Relaxed structures from a DFT study of interstitial N at the Si core of the basal 30° Shockley partial in SiC (P63mc)

They can include metastable forms and reference structures, such as a clean host or a free molecule. Learned potentials proposed many of the starting structures, and made any amorphous part.

The defect in the dipole's cell (C448NSi448, charge -1), relaxed in r2SCAN:
897
Lattice="19.1785 -20.1684 -0.681 18.2296 20.1684 0.7312 0 0 12.3107" pbc="T T T"
C 20.691 -0.31 0.033
Si 17.144 0.311 0.045
C 15.393 -0.331 0.097
Si 11.868 0.263 0.05
C 17.265 -17.957 0.17
Si 20.831 -17.334 0.186
C 20.884 -15.443 0.242
Si 19.109 -14.81 0.248
Si 19.107 -4.728 0.244
C 19.05 -2.834 0.175
C 24.434 -2.798 0.228
Si 15.493 -2.22 0.202
Si 20.816 -2.197 0.158
C 15.548 -15.435 0.26
C 13.804 -12.903 0.341
C 19.139 -12.914 0.284
C 24.5 -12.929 0.317
Si 15.582 -12.29 0.31
Si 20.923 -12.29 0.29
C 15.593 -10.403 0.318
C 20.931 -10.398 0.308
Si 17.369 -9.772 0.302
Si 22.713 -9.763 0.335
C 17.363 -7.879 0.291
C 22.706 -7.863 0.339
Si 15.584 -7.261 0.301
Si 20.92 -7.243 0.3
C 15.564 -5.376 0.277
C 20.898 -5.353 0.265
Si 13.783 -4.757 0.314
Si 24.477 -4.693 0.313
C 13.742 -2.864 0.28
Si 10.249 -2.32 0.337
Si 26.216 -2.126 0.27
C 10.258 -10.386 0.411
C 26.287 -10.409 0.398
Si 12.037 -9.774 0.365
C 12.034 -7.891 0.352
Si 10.253 -7.287 0.411
Si 26.285 -7.215 0.418
C 10.25 -5.414 0.419
C 26.281 -5.307 0.402
Si 28.07 -9.772 0.461
C 28.067 -7.863 0.491
Si 8.479 -4.786 0.493
C 8.486 -2.908 0.534
C 31.673 -5.355 0.601
Si 29.894 -4.701 0.555
C 29.938 -2.81 0.607
Si 4.996 -2.223 0.647
Si 8.665 0.246 0.592
C 3.219 -2.845 0.662
Si 31.747 -2.188 0.685
C 5.072 -0.329 0.746
C 31.878 -0.295 0.808
Si 3.322 0.311 0.772
Si 35.418 0.32 0.815
Si 30.118 0.342 0.863
C 3.422 2.201 0.869
Si 7.048 2.785 0.938
Si 33.73 2.843 0.929
C 8.845 2.112 0.99
C 30.19 2.246 0.977
C 7.088 4.682 0.997
Si 5.3 5.336 0.964
Si 32.01 5.372 1.036
Si 7.11 7.857 1.047
Si 28.461 2.98 1.061
C 28.493 4.847 1.112
Si 10.696 5.294 1.126
C 10.689 7.207 1.129
Si 28.488 7.907 1.145
Si 26.713 5.435 1.212
C 26.708 7.312 1.213
Si 12.471 7.85 1.21
C 12.464 9.749 1.222
Si 24.926 10.4 1.217
C 24.928 12.282 1.216
C 24.979 2.273 1.28
C 12.495 4.681 1.262
C 23.172 4.765 1.314
Si 16.074 5.349 1.331
Si 21.399 5.378 1.339
C 16.05 7.245 1.286
C 21.378 7.271 1.306
Si 17.825 7.877 1.304
Si 23.15 7.903 1.275
C 17.816 9.766 1.292
C 23.147 9.782 1.258
Si 14.248 10.388 1.264
Si 19.595 10.401 1.289
C 14.253 12.288 1.284
C 19.603 12.294 1.296
Si 12.472 12.921 1.253
Si 17.826 12.915 1.307
Si 23.158 12.908 1.264
C 17.852 14.804 1.337
C 23.173 14.792 1.297
Si 16.079 15.438 1.336
Si 21.409 15.431 1.333
Si 25.069 0.372 1.43
C 14.338 2.188 1.428
C 19.698 2.219 1.435
Si 12.522 2.783 1.358
Si 17.913 2.838 1.433
Si 23.215 2.876 1.362
C 17.86 4.727 1.361
C 16.132 17.333 1.392
Si 17.92 17.964 1.41
C 23.329 -0.283 1.547
C 18.002 19.859 1.481
C 18.059 -0.321 1.592
Si 14.451 0.297 1.608
Si 19.807 0.324 1.557
C 19.927 -17.96 1.709
Si 18.16 -17.331 1.722
C 16.396 -2.846 1.742
C 21.733 -2.818 1.721
Si 18.155 -2.209 1.703
Si 23.507 -2.166 1.726
C 12.662 -0.354 1.699
C 18.211 -15.441 1.779
Si 16.439 -14.808 1.803
Si 21.789 -14.816 1.792
C 16.468 -12.914 1.84
C 21.817 -12.917 1.827
Si 18.249 -12.291 1.827
C 18.26 -10.402 1.839
Si 20.038 -9.767 1.844
C 14.696 -7.88 1.847
C 20.032 -7.87 1.839
Si 18.249 -7.252 1.825
C 18.228 -5.363 1.794
Si 16.444 -4.739 1.8
Si 21.788 -4.712 1.799
Si 12.829 -2.236 1.811
Si 12.924 -12.273 1.893
Si 23.605 -12.294 1.854
C 12.93 -10.394 1.895
C 23.609 -10.397 1.879
Si 14.703 -9.771 1.861
Si 25.394 -9.76 1.928
C 25.389 -7.849 1.946
Si 12.914 -7.267 1.881
Si 23.6 -7.226 1.884
C 12.895 -5.38 1.868
C 23.586 -5.33 1.852
Si 11.114 -4.76 1.942
Si 27.194 -4.644 1.946
C 27.21 -2.716 1.883
Si 9.365 -9.776 1.963
C 9.362 -7.898 1.955
Si 7.589 -7.277 2.016
Si 28.965 -7.225 2.046
C 7.597 -5.401 2.042
C 11.067 -2.833 1.951
C 28.977 -5.324 2.066
Si 5.838 -4.751 2.102
Si 7.664 -2.261 2.115
Si 32.58 -4.724 2.16
C 5.875 -2.857 2.16
C 32.635 -2.829 2.219
Si 2.345 -2.209 2.211
Si 29.061 -2.152 2.152
C 7.824 -0.369 2.195
Si 34.431 -2.201 2.257
C 2.417 -0.314 2.288
C 34.535 -0.307 2.342
Si 0.662 0.318 2.306
Si 6.023 0.286 2.275
C 29.323 -0.314 2.407
Si 32.777 0.327 2.363
C 6.122 2.173 2.443
Si 4.34 2.818 2.426
C 32.846 2.22 2.46
Si 31.088 2.862 2.515
C 4.392 4.711 2.486
Si 27.693 0.622 2.589
C 27.597 2.488 2.607
Si 9.779 2.725 2.621
C 9.789 4.642 2.628
C 31.123 4.756 2.578
Si 7.999 5.307 2.562
Si 29.371 5.436 2.644
C 8.007 7.218 2.59
C 29.378 7.311 2.675
Si 9.791 7.847 2.659
C 9.787 9.75 2.688
C 25.814 9.782 2.748
Si 25.844 2.974 2.762
C 25.816 4.836 2.767
Si 13.393 5.327 2.803
Si 24.046 5.417 2.832
C 13.374 7.228 2.764
C 18.717 7.257 2.85
C 24.035 7.299 2.811
Si 15.152 7.865 2.813
Si 20.49 7.889 2.843
Si 25.816 7.907 2.763
C 15.143 9.757 2.809
C 20.483 9.774 2.826
Si 11.569 10.39 2.751
Si 16.924 10.394 2.829
Si 22.261 10.404 2.804
C 11.57 12.296 2.778
C 16.932 12.29 2.841
C 22.267 12.292 2.806
Si 15.152 12.914 2.831
Si 20.494 12.915 2.836
C 25.994 -0.225 2.902
C 11.605 2.133 2.9
C 22.346 2.242 2.928
C 15.188 4.712 2.871
C 20.52 4.742 2.893
Si 18.741 5.363 2.891
C 15.179 14.805 2.861
C 20.516 14.802 2.867
Si 18.747 15.436 2.885
C 18.793 17.33 2.94
C 17.033 2.206 2.982
Si 15.237 2.823 2.956
Si 20.571 2.853 2.956
C 15.403 -0.335 3.141
C 20.71 -0.306 3.122
Si 17.15 0.311 3.102
Si 22.456 0.35 3.071
Si 20.831 -2.194 3.242
C 17.267 -17.959 3.251
Si 20.831 -17.335 3.262
C 15.549 -15.436 3.34
C 20.885 -15.443 3.319
Si 19.109 -14.811 3.325
C 20.903 -5.347 3.345
Si 19.111 -4.726 3.323
C 13.744 -2.868 3.337
C 19.06 -2.83 3.258
C 24.457 -2.774 3.302
Si 15.494 -2.223 3.267
Si 26.237 -2.066 3.343
Si 11.791 0.253 3.299
C 13.804 -12.903 3.422
C 19.139 -12.914 3.361
C 24.498 -12.926 3.394
Si 15.582 -12.29 3.387
Si 20.923 -12.29 3.367
C 15.592 -10.404 3.393
C 20.932 -10.398 3.385
Si 12.037 -9.776 3.442
Si 17.369 -9.772 3.379
Si 22.714 -9.761 3.412
C 12.034 -7.892 3.429
C 17.363 -7.879 3.367
C 22.708 -7.859 3.416
Si 15.584 -7.261 3.378
Si 20.922 -7.239 3.378
C 15.564 -5.376 3.352
Si 13.784 -4.759 3.386
Si 24.489 -4.675 3.389
C 10.256 -10.389 3.493
C 26.288 -10.407 3.473
Si 28.07 -9.77 3.538
Si 10.253 -7.289 3.48
Si 26.289 -7.204 3.494
C 10.248 -5.417 3.49
C 26.29 -5.29 3.478
C 28.068 -7.859 3.567
Si 8.476 -4.792 3.582
Si 29.896 -4.705 3.636
C 8.474 -2.918 3.644
Si 10.229 -2.318 3.598
C 31.675 -5.357 3.679
C 3.219 -2.844 3.733
C 29.944 -2.82 3.697
Si 4.997 -2.222 3.716
Si 31.755 -2.189 3.765
C 5.08 -0.328 3.789
Si 3.325 0.311 3.829
Si 8.592 0.26 3.841
C 31.919 -0.299 3.894
Si 30.171 0.334 3.937
Si 35.42 0.319 3.901
C 3.424 2.201 3.943
Si 7.033 2.801 4.022
Si 33.732 2.841 4.011
Si 5.297 5.342 4.042
C 8.81 2.136 4.086
C 30.215 2.246 4.053
Si 28.486 2.99 4.137
C 7.08 4.692 4.076
Si 32.011 5.371 4.117
Si 7.11 7.858 4.124
C 10.217 -0.508 4.161
C 28.497 4.852 4.197
Si 10.698 5.294 4.2
C 10.689 7.207 4.205
Si 28.487 7.904 4.231
C 24.978 2.332 4.318
C 12.501 4.685 4.333
Si 26.71 5.42 4.295
C 26.705 7.302 4.296
Si 12.472 7.85 4.287
C 12.464 9.749 4.299
C 23.148 9.781 4.338
Si 14.248 10.388 4.342
Si 24.926 10.4 4.296
C 24.928 12.283 4.294
Si 12.473 12.92 4.331
Si 23.158 12.909 4.341
Si 25.106 0.473 4.368
Si 12.535 2.794 4.429
Si 23.215 2.899 4.431
C 17.86 4.726 4.439
C 23.169 4.778 4.39
Si 16.073 5.347 4.409
Si 21.397 5.384 4.418
C 16.049 7.244 4.364
C 21.377 7.274 4.384
Si 17.825 7.876 4.382
Si 23.151 7.9 4.356
C 17.816 9.765 4.37
Si 19.595 10.4 4.367
C 14.254 12.287 4.361
C 19.602 12.293 4.375
Si 17.826 12.915 4.385
C 17.852 14.804 4.415
C 23.173 14.793 4.37
Si 16.079 15.438 4.415
Si 21.409 15.431 4.409
C 14.354 2.19 4.5
C 19.698 2.219 4.513
Si 17.912 2.836 4.511
C 16.131 17.332 4.472
Si 17.919 17.963 4.49
C 23.411 -0.264 4.642
Si 19.802 0.324 4.636
C 18.003 19.858 4.566
C 18.044 -0.318 4.67
Si 14.536 0.296 4.67
C 19.931 -17.962 4.788
Si 18.162 -17.333 4.801
C 16.386 -2.842 4.819
C 21.764 -2.804 4.803
Si 18.149 -2.207 4.779
Si 23.556 -2.154 4.814
C 12.846 -0.368 4.755
C 18.213 -15.441 4.857
Si 16.441 -14.809 4.882
Si 21.786 -14.812 4.87
C 16.469 -12.913 4.919
C 21.816 -12.915 4.905
Si 18.249 -12.291 4.905
Si 23.604 -12.294 4.932
C 18.259 -10.402 4.917
Si 14.706 -9.779 4.939
Si 20.038 -9.767 4.921
C 14.706 -7.894 4.925
C 20.031 -7.87 4.915
Si 18.248 -7.251 4.902
C 12.928 -5.42 4.945
C 18.225 -5.362 4.87
C 23.595 -5.324 4.928
Si 16.439 -4.737 4.878
Si 21.799 -4.705 4.877
Si 12.874 -2.263 4.885
Si 12.922 -12.277 4.974
C 12.928 -10.397 4.973
C 23.61 -10.397 4.956
Si 9.365 -9.773 5.042
Si 25.394 -9.76 5.003
C 9.364 -7.891 5.034
C 25.391 -7.849 5.018
Si 12.93 -7.288 4.958
Si 23.604 -7.222 4.959
Si 11.154 -4.839 5.016
Si 27.196 -4.639 5.033
C 11.167 -3.01 5.021
C 27.207 -2.696 5.004
Si 27.823 0.669 5.012
Si 7.588 -7.279 5.096
Si 28.965 -7.228 5.124
C 7.59 -5.406 5.122
C 28.976 -5.328 5.145
Si 5.828 -4.757 5.18
Si 32.581 -4.726 5.24
C 5.842 -2.87 5.24
Si 7.601 -2.253 5.197
Si 29.053 -2.154 5.231
C 32.636 -2.832 5.302
Si 2.352 -2.209 5.289
Si 34.431 -2.203 5.339
C 7.613 -0.359 5.295
C 2.437 -0.314 5.365
C 34.533 -0.31 5.432
Si 0.672 0.316 5.386
Si 5.926 0.301 5.366
C 29.306 -0.303 5.476
N 26.318 -0.004 5.464
Si 32.776 0.325 5.454
C 6.098 2.187 5.523
C 32.849 2.216 5.546
Si 4.33 2.83 5.506
Si 31.092 2.856 5.598
C 4.385 4.719 5.563
Si 8 5.308 5.638
C 27.645 2.397 5.703
Si 9.797 2.738 5.689
C 9.795 4.649 5.705
C 31.124 4.749 5.662
Si 29.369 5.418 5.736
C 8.007 7.218 5.667
Si 9.792 7.845 5.735
C 13.372 7.225 5.842
C 29.377 7.298 5.762
Si 25.818 7.902 5.842
C 9.787 9.749 5.765
C 25.815 9.78 5.827
Si 11.569 10.389 5.829
C 10.243 -0.517 5.901
Si 25.86 2.878 5.863
C 25.823 4.773 5.857
Si 13.391 5.323 5.884
Si 24.056 5.394 5.913
C 18.718 7.257 5.928
C 24.042 7.283 5.891
Si 15.152 7.863 5.891
Si 20.491 7.888 5.922
C 15.143 9.756 5.886
C 20.484 9.774 5.905
Si 16.924 10.393 5.906
Si 22.261 10.404 5.882
C 11.57 12.294 5.856
C 16.932 12.289 5.919
C 22.267 12.293 5.884
Si 15.152 12.913 5.909
Si 20.495 12.916 5.914
C 15.179 14.804 5.94
C 20.517 14.803 5.944
C 11.635 2.152 5.959
C 22.355 2.243 6.001
Si 15.233 2.821 6.036
Si 20.575 2.852 6.032
C 15.186 4.711 5.951
C 20.522 4.741 5.97
Si 18.743 5.362 5.969
Si 18.748 15.436 5.963
C 18.797 17.33 6.019
Si 22.474 0.353 6.146
C 17.031 2.206 6.064
C 20.719 -0.304 6.187
Si 11.867 0.263 6.206
Si 17.146 0.311 6.198
C 17.267 -17.959 6.331
Si 20.831 -17.334 6.342
C 19.06 -2.83 6.328
Si 20.831 -2.193 6.313
C 15.395 -0.331 6.25
C 15.55 -15.437 6.42
C 20.885 -15.443 6.397
Si 19.109 -14.81 6.403
C 19.14 -12.914 6.438
Si 20.923 -12.29 6.445
C 17.363 -7.879 6.445
C 15.564 -5.376 6.432
C 20.902 -5.351 6.415
Si 19.111 -4.726 6.397
C 13.743 -2.864 6.434
C 24.489 -2.765 6.401
Si 15.493 -2.22 6.356
C 13.805 -12.906 6.501
C 24.5 -12.929 6.472
Si 15.582 -12.291 6.467
C 15.592 -10.405 6.474
C 20.932 -10.398 6.462
C 26.287 -10.409 6.55
Si 12.035 -9.778 6.521
Si 17.368 -9.773 6.457
Si 22.714 -9.762 6.488
C 12.033 -7.894 6.508
C 22.708 -7.861 6.489
Si 15.583 -7.262 6.456
Si 20.922 -7.241 6.452
Si 13.783 -4.757 6.469
Si 24.496 -4.679 6.469
Si 10.249 -2.32 6.492
C 10.255 -10.393 6.571
Si 28.071 -9.774 6.615
C 28.07 -7.867 6.645
Si 10.252 -7.287 6.567
Si 26.288 -7.217 6.57
C 10.249 -5.415 6.574
C 26.292 -5.311 6.559
Si 8.479 -4.786 6.648
Si 26.332 -2.182 6.602
Si 29.894 -4.714 6.714
C 8.486 -2.908 6.689
Si 8.665 0.246 6.747
C 31.675 -5.36 6.758
C 3.219 -2.845 6.817
C 29.941 -2.823 6.775
Si 4.996 -2.223 6.803
Si 31.749 -2.195 6.847
C 5.072 -0.329 6.901
C 26.37 -0.322 6.853
Si 3.322 0.311 6.928
C 31.874 -0.302 6.979
Si 30.119 0.335 7.019
Si 35.419 0.318 6.982
C 3.422 2.201 7.024
C 8.845 2.112 7.145
C 30.211 2.23 7.14
Si 7.047 2.785 7.092
Si 33.733 2.84 7.093
Si 5.3 5.336 7.119
Si 28.481 2.925 7.234
C 7.088 4.682 7.152
Si 32.013 5.368 7.198
Si 7.11 7.857 7.201
C 28.488 4.801 7.287
Si 10.696 5.293 7.28
C 10.689 7.207 7.284
Si 28.485 7.898 7.31
C 12.495 4.681 7.417
Si 26.71 5.399 7.371
C 16.05 7.244 7.441
C 26.707 7.287 7.372
Si 12.471 7.849 7.365
Si 23.154 7.894 7.432
C 12.465 9.747 7.375
C 17.816 9.765 7.447
C 23.148 9.776 7.415
Si 14.248 10.387 7.419
Si 19.595 10.4 7.445
Si 24.925 10.397 7.374
C 14.255 12.286 7.439
C 24.927 12.28 7.372
Si 12.474 12.917 7.409
Si 23.158 12.908 7.42
C 24.967 2.225 7.454
Si 12.522 2.783 7.513
Si 23.214 2.868 7.522
C 17.861 4.726 7.516
C 23.176 4.755 7.47
Si 16.075 5.348 7.486
Si 21.401 5.375 7.495
C 21.381 7.267 7.461
Si 17.825 7.876 7.46
C 19.602 12.293 7.452
Si 17.826 12.915 7.462
C 17.852 14.804 7.492
C 23.173 14.792 7.452
Si 16.079 15.437 7.493
Si 21.409 15.431 7.489
C 14.338 2.188 7.583
C 19.701 2.218 7.588
Si 17.915 2.837 7.588
C 16.132 17.331 7.551
Si 17.919 17.963 7.568
C 18.003 19.857 7.644
C 18.06 -0.321 7.742
C 23.309 -0.31 7.737
Si 19.809 0.323 7.707
Si 14.451 0.297 7.762
Si 25.011 0.344 7.836
C 19.929 -17.96 7.866
Si 18.162 -17.331 7.88
C 18.214 -15.44 7.935
Si 21.789 -14.816 7.947
C 18.228 -5.364 7.946
C 16.396 -2.846 7.895
C 21.734 -2.826 7.877
Si 18.154 -2.21 7.854
Si 23.51 -2.19 7.892
C 12.662 -0.353 7.853
Si 16.443 -14.808 7.96
C 16.471 -12.914 7.996
C 21.817 -12.917 7.982
Si 18.25 -12.291 7.982
Si 23.604 -12.296 8.009
C 18.26 -10.402 7.994
C 23.609 -10.4 8.033
Si 14.701 -9.774 8.016
Si 20.039 -9.767 7.998
C 14.695 -7.882 8.002
C 20.032 -7.871 7.991
Si 12.913 -7.268 8.036
Si 18.25 -7.253 7.979
Si 23.602 -7.23 8.034
C 12.895 -5.38 8.023
C 23.587 -5.334 7.999
Si 16.444 -4.74 7.954
Si 21.787 -4.718 7.952
Si 12.829 -2.236 7.965
Si 12.92 -12.282 8.05
C 12.926 -10.401 8.051
Si 9.363 -9.777 8.118
Si 25.393 -9.765 8.081
C 9.361 -7.899 8.111
C 25.389 -7.857 8.096
Si 11.114 -4.76 8.097
Si 27.204 -4.717 8.135
C 11.067 -2.833 8.106
C 27.239 -2.845 8.131
Si 7.588 -7.277 8.171
Si 28.973 -7.245 8.204
C 7.597 -5.401 8.197
C 28.99 -5.355 8.227
Si 5.838 -4.751 8.257
Si 32.58 -4.726 8.318
C 5.875 -2.857 8.316
Si 7.664 -2.261 8.271
Si 29.044 -2.193 8.313
C 32.632 -2.832 8.382
Si 2.346 -2.209 8.367
Si 34.428 -2.204 8.417
C 7.825 -0.369 8.35
C 2.419 -0.315 8.444
Si 6.023 0.286 8.43
Si 27.455 0.397 8.396
C 29.165 -0.3 8.509
C 34.517 -0.309 8.509
Si 0.664 0.317 8.464
Si 32.751 0.324 8.534
C 6.123 2.173 8.598
C 32.842 2.215 8.626
Si 4.341 2.818 8.581
C 4.392 4.711 8.64
C 27.576 2.26 8.746
Si 31.084 2.852 8.681
C 31.124 4.744 8.739
Si 7.998 5.306 8.716
C 8.006 7.217 8.745
Si 9.779 2.724 8.777
C 9.789 4.642 8.783
Si 29.363 5.401 8.813
C 29.375 7.287 8.836
Si 9.791 7.844 8.813
C 9.788 9.747 8.843
Si 25.838 2.894 8.949
C 25.822 4.775 8.932
C 13.373 7.227 8.919
Si 25.818 7.896 8.917
C 25.814 9.774 8.903
Si 11.572 10.383 8.907
C 11.576 12.285 8.935
C 15.188 4.712 9.026
C 20.522 4.738 9.048
Si 13.393 5.326 8.958
Si 18.742 5.361 9.047
Si 24.053 5.39 8.991
C 18.718 7.256 9.005
C 24.042 7.279 8.968
Si 15.152 7.864 8.968
Si 20.492 7.885 8.999
C 15.143 9.756 8.964
C 20.483 9.771 8.981
Si 16.924 10.393 8.984
Si 22.261 10.402 8.958
C 16.932 12.289 8.997
C 22.266 12.291 8.961
Si 15.152 12.913 8.987
Si 20.494 12.915 8.991
C 15.179 14.804 9.018
C 20.516 14.801 9.022
Si 18.748 15.435 9.04
C 11.605 2.133 9.055
C 17.033 2.205 9.136
C 22.343 2.23 9.089
Si 15.237 2.822 9.11
Si 20.57 2.849 9.113
C 18.794 17.329 9.096
C 15.402 -0.336 9.294
C 20.685 -0.313 9.276
C 26.02 -0.296 9.35
Si 17.148 0.31 9.254
Si 22.427 0.335 9.25
C 17.266 -17.958 9.407
Si 20.833 -17.334 9.418
C 19.05 -2.835 9.41
Si 15.493 -2.224 9.42
Si 20.816 -2.201 9.393
C 15.551 -15.435 9.495
C 20.886 -15.443 9.475
Si 19.11 -14.81 9.481
C 19.14 -12.914 9.516
C 24.497 -12.927 9.55
Si 15.583 -12.291 9.542
Si 20.923 -12.29 9.522
C 15.592 -10.404 9.548
C 20.932 -10.399 9.54
Si 17.369 -9.773 9.533
C 17.363 -7.879 9.521
Si 15.584 -7.262 9.533
Si 20.92 -7.244 9.531
C 15.565 -5.377 9.506
C 20.898 -5.355 9.496
Si 13.784 -4.76 9.541
Si 19.107 -4.73 9.477
Si 24.478 -4.706 9.548
C 13.743 -2.868 9.491
C 24.44 -2.812 9.47
Si 26.232 -2.161 9.548
Si 11.791 0.253 9.454
C 13.806 -12.906 9.576
C 10.255 -10.39 9.646
C 26.286 -10.411 9.629
Si 12.035 -9.777 9.596
Si 22.714 -9.764 9.566
C 12.033 -7.893 9.584
C 22.707 -7.863 9.568
Si 10.252 -7.288 9.635
C 10.248 -5.417 9.645
C 26.276 -5.34 9.645
Si 28.071 -9.778 9.694
C 28.068 -7.872 9.724
Si 26.283 -7.233 9.655
Si 8.476 -4.792 9.737
C 31.674 -5.358 9.836
Si 29.894 -4.709 9.795
C 8.474 -2.918 9.8
Si 10.229 -2.318 9.753
C 3.22 -2.845 9.889
C 29.938 -2.809 9.859
Si 4.998 -2.222 9.872
Si 31.741 -2.191 9.925
C 5.082 -0.328 9.945
C 31.82 -0.296 10.047
Si 3.327 0.311 9.985
Si 8.592 0.26 9.996
Si 30.038 0.345 10.095
Si 35.417 0.319 10.056
C 3.426 2.201 10.098
C 8.81 2.136 10.242
C 30.183 2.23 10.209
Si 7.034 2.8 10.178
Si 33.732 2.843 10.168
C 7.08 4.692 10.232
Si 5.297 5.341 10.197
C 10.217 -0.508 10.317
Si 28.435 2.872 10.296
C 28.473 4.771 10.346
Si 32.014 5.369 10.272
Si 7.109 7.856 10.279
Si 10.698 5.293 10.355
Si 26.709 5.403 10.448
C 10.689 7.206 10.361
C 26.708 7.29 10.447
Si 12.472 7.848 10.443
Si 28.485 7.902 10.381
Si 24.925 10.399 10.449
C 24.928 12.282 10.448
C 24.98 2.255 10.533
C 12.501 4.685 10.488
C 23.175 4.756 10.548
C 16.049 7.244 10.519
C 21.38 7.267 10.539
Si 17.825 7.876 10.538
Si 23.153 7.896 10.509
C 12.465 9.746 10.455
C 17.816 9.765 10.525
C 23.147 9.778 10.491
Si 14.248 10.387 10.498
Si 19.595 10.399 10.522
C 14.254 12.286 10.517
C 19.602 12.293 10.53
Si 12.473 12.917 10.487
Si 17.826 12.915 10.54
Si 23.158 12.909 10.495
C 23.174 14.792 10.525
Si 12.536 2.793 10.585
Si 23.216 2.865 10.602
C 17.859 4.725 10.594
Si 16.073 5.347 10.564
Si 21.401 5.374 10.573
C 17.852 14.803 10.571
Si 16.08 15.437 10.571
Si 21.409 15.431 10.564
C 16.133 17.331 10.628
Si 17.92 17.963 10.645
C 14.355 2.189 10.655
C 19.693 2.216 10.669
Si 17.91 2.835 10.666
C 18.001 19.858 10.721
C 18.032 -0.321 10.825
C 23.349 -0.29 10.793
Si 14.537 0.295 10.825
Si 19.785 0.32 10.791
Si 25.111 0.363 10.764
C 19.932 -17.961 10.942
Si 18.143 -2.21 10.934
C 12.847 -0.368 10.911
Si 18.163 -17.331 10.955
C 18.214 -15.44 11.012
Si 16.442 -14.807 11.037
Si 21.786 -14.813 11.026
C 18.224 -5.364 11.025
Si 16.438 -4.739 11.033
Si 21.785 -4.717 11.031
C 16.382 -2.844 10.974
C 21.73 -2.822 10.954
Si 12.875 -2.263 11.04
Si 23.504 -2.176 10.962
C 16.47 -12.912 11.073
C 21.815 -12.915 11.06
Si 12.921 -12.278 11.123
Si 18.249 -12.291 11.06
Si 23.603 -12.296 11.088
C 12.928 -10.397 11.127
C 18.259 -10.402 11.072
C 23.607 -10.4 11.112
Si 14.706 -9.779 11.093
Si 20.038 -9.768 11.077
C 14.706 -7.894 11.08
C 20.031 -7.872 11.071
Si 12.931 -7.288 11.113
Si 18.248 -7.253 11.057
Si 23.599 -7.234 11.116
C 12.929 -5.419 11.1
C 23.581 -5.342 11.084
C 27.195 -2.756 11.131
Si 9.365 -9.771 11.195
Si 25.392 -9.767 11.163
C 9.364 -7.89 11.188
C 25.386 -7.862 11.181
Si 7.588 -7.279 11.25
Si 11.155 -4.839 11.172
Si 27.188 -4.673 11.184
C 11.168 -3.01 11.176
Si 28.966 -7.233 11.279
C 7.59 -5.405 11.277
C 28.975 -5.334 11.301
Si 5.828 -4.757 11.335
Si 32.581 -4.724 11.394
C 5.843 -2.87 11.395
Si 7.601 -2.253 11.353
Si 2.353 -2.209 11.444
Si 29.018 -2.149 11.389
C 32.635 -2.829 11.454
Si 34.428 -2.201 11.49
C 7.613 -0.359 11.45
C 2.438 -0.314 11.519
Si 0.673 0.317 11.538
Si 5.927 0.301 11.522
C 29.148 -0.268 11.624
C 34.515 -0.306 11.573
Si 32.749 0.328 11.593
C 6.099 2.187 11.679
C 32.835 2.219 11.694
Si 4.33 2.83 11.661
Si 31.074 2.855 11.749
C 4.386 4.719 11.719
Si 9.798 2.738 11.844
C 31.121 4.748 11.809
Si 8 5.307 11.794
C 8.007 7.218 11.824
C 27.572 2.371 11.861
C 9.795 4.649 11.86
Si 29.363 5.41 11.869
C 29.375 7.294 11.9
Si 9.792 7.844 11.892
C 9.787 9.747 11.922
Si 25.832 2.935 12.024
C 25.817 4.807 12.011
Si 13.391 5.323 12.039
C 13.372 7.225 11.999
C 24.038 7.29 12.046
Si 15.152 7.863 12.046
Si 25.817 7.905 11.992
C 15.142 9.756 12.042
C 25.815 9.782 11.978
Si 11.569 10.387 11.985
Si 22.261 10.404 12.035
C 11.571 12.292 12.012
C 22.267 12.294 12.038
C 10.243 -0.517 12.056
C 11.636 2.151 12.115
C 15.186 4.711 12.107
C 20.521 4.74 12.125
Si 18.742 5.362 12.123
Si 24.049 5.404 12.068
C 18.717 7.257 12.083
Si 20.491 7.886 12.076
C 20.484 9.773 12.059
Si 16.924 10.393 12.062
C 16.931 12.29 12.074
Si 15.152 12.914 12.065
Si 20.495 12.916 12.068
C 15.179 14.804 12.095
C 20.518 14.803 12.1
Si 18.749 15.436 12.118
C 17.03 2.206 12.22
C 22.343 2.234 12.163
Si 15.233 2.821 12.191
Si 20.57 2.85 12.189
C 18.798 17.33 12.173
C 25.959 -0.282 12.27
Si 22.438 0.338 12.3
Si 27.606 0.57 12.362
